Crystal  System  Functional  Remark  Result
a free-standing (001) film of 8 cation layers cut from monoclinic (P21/c) Hf0.5Zr0.5O2  Hf and Zr in alternate planes, with 2 H2O taken up on each face per 27 Å² cell  LDA on r2SCAN+rVV10 geometries  the same calculation in r2SCAN+rVV10 missed its lab check  specific surface energy (mean of both faces, relative to the crystal and free H2O at 0 K) -0.40 J m-2; adsorption energy per H2O relative to the bare film (negative if favorable) -1.916 eV
a free-standing (101) film of 4 cation layers cut from polar orthorhombic (Pca21) ZrO2  polar axis c, 1×2 cell, with 1 × (O²⁻ added on the positive face and O²⁻ taken off on the negative face) per 74 Å² cell  r2SCAN+rVV10  not checked against measurements; it may have no barrier to the lower form; only metastable  specific surface energy (mean of both faces) 1.91 J m-2; energy with respect to the bulk monoclinic (P21/c) phase 1142.4 meV per cation; per-pair energy of adding charges to the surfaces of the bare film (negative means energetically favourable) -0.506 eV; excess energy over the most stable geometry identified for the same slab 53 meV per cation; electron potential energy in vacuum outside the positive polar surface minus that outside the negative one -0.03 eV; ΔIP vs. bare film (bulk VBM reference, mean of both surfaces) 0.53 eV
a free-standing (100) film of 7 cation layers cut from monoclinic (P21/c) HfO2  bare  r2SCAN+rVV10  not checked against measurements  specific surface energy (mean of both faces) 2.43 J m-2; energy with respect to the bulk monoclinic (P21/c) phase 589.1 meV per cation; size of the vacuum-level shift from one face to the other 0.23 eV